Computed values

According to r2SCAN on HSE06 geometries, C on O's site next to Ca on Hf's site in monoclinic HfO2 (P21/c) (charge 0, spin 1, on the O site with 3 Hf at a mean 2.08 Å, about C1 symmetry, nucleus: C with 1 O at 1.33 Å, 3 Hf at 2.34 to 2.75 Å and 1 Ca at 2.42 Å, part of the defect and with the most spin) has a ∫(ρ↑ − ρ↓) dV over the atom's Voronoi cell of 1.238 electrons. At the DD-PBE0 on HSE06 geometries level, P on Si's site next to Sc on Si's site in 4H-SiC (P63mc) (4H polytype, charge +1, spin 1/2, on the quasi-cubic site of Si and the quasi-cubic site of Si, about C1 symmetry, nucleus: Si with 4 C at 1.87 to 1.88 Å, 1.87 Å from the atom with the most spin) shows a ∫(ρ↑ − ρ↓) dV over the atom's Voronoi cell of 0.002 electrons.